Simulation summary

MnFeTe$_{2}$(11$\bar{2}$0) surface in P$\bar{3}$m1, 4.1 Å thick film
functional: DFT-PBEsol
electron work function: 4.54 eV

zinc-blende ZnO
functional: HSE06@PBE
theoretical E$_{g}$^dir: 2.452 eV
lab value: band gap = 3.27 eV (zinc blende)

vacancy-ordered double perovskite dipotassium hexabromoplatinate(111) surface, 6.1 Å thick film
functional: PW91
electron affinity χ: 4.85 eV

K$_{4}$CdAs$_{2}$ in R$\bar{3}$m
functional: DFT-PBEsol
ΔE$_{f}$: -0.39 eV per atom